Calculated properties

When an O atom (neighbours Ga at 1.79 Å (which has 4 O), Zn at 1.98 Å (3 O), In at 2.11 Å (6 O); 3.61 Å from the defect) at an O vacancy holding one H (charge -1; as H on metal; the missing O was bonded to 1 In, 1 Ga and 2 Zn; nearest metals Ga at 2.0 Å, In at 2.1 Å, Zn at 2.3 Å, Zn at 2.4 Å and In at 3.6 Å) in glassy InGaZnO4 is calculated with DFT-r2SCAN (remark: not checked against measurements; a learned potential made the glass; it may ionize in a larger cell; metals trap two of the electrons, and in HSE06 such forms are almost never as stable as charge +1; without the cell's charged background, about 0.2 eV higher per unit of positive charge; with the core hole its sign may differ), the initial-state ΔBE(O 1s) vs. the O mean in the defect-free film is -0.80 eV and the O 1s binding energy shift in the initial-state approximation, relative to the same atom without the defect is -0.67 eV.